First-principles data

When Pb2PtO6(100) surface (P42/mnm, #136) is calculated with r²SCAN, the surface energy is 1.2 J/m2.
When Bi3SbS6(10-1) surface (P21/m, #11) is calculated with r2SCAN+rVV10, the surface energy is 0.3 J/m2.
We ran r2SCAN+rVV10 on Be4Te3Se(211) surface (P-43m, #215) and found that its surface energy is 0.8 J/m2.
When Fe3Co4Ge(0001) surface (R-3m, #166) is calculated with r²SCAN, the surface energy is 2.1 J/m2.
When Ba2PrOsO6(11-1) surface (C2/m, #12) is calculated with r²SCAN, the surface energy is 1.1 J/m2.
When Cu2CdGeTe3Se(100) surface (Cm, #8) is calculated with r2SCAN+rVV10 (remark: may be polar), the surface energy is 0.5 J/m2.
When MnVO4(121) surface (Cmcm, #63) is calculated with r²SCAN, the surface energy is 0.6 J/m2.
We ran r²SCAN on the (101) surface of Ca3Fe2Re2O12 (P1) and found that its surface energy is 1.0 J/m2.
When Ca2LaIr(031) surface (Pnma, #62) is calculated with r2SCAN+rVV10, the surface energy is 0.7 J/m2.
We ran r²SCAN on Li3Zn2F7(100) surface (Cmc21, #36) and found that its surface energy is 0.5 J/m2.
We ran r²SCAN on YNi2Ga5(103) surface (Immm, #71) (no spin) and found that its surface energy is 1.1 J/m2.
When HfNb5C4(001) surface (C2/m, #12) is calculated with r²SCAN, the surface energy is 2.8 J/m2.
We ran r²SCAN on NaFe2Mo2O8(OH)·H2O(010) surface (Cm, #8) and found that its surface energy is 0.6 J/m2.
We ran r2SCAN+rVV10 on Ba3Sn2(001) surface (P4/mbm, #127) and found that its surface energy is 0.7 J/m2.
We ran r²SCAN on the (310) surface of Mg4CuIn (I422) and found that its surface energy is 0.7 J/m2.
We ran r2SCAN+rVV10 on KBa4O5(110) surface (I4/m, #87) and found that its surface energy is 0.6 J/m2.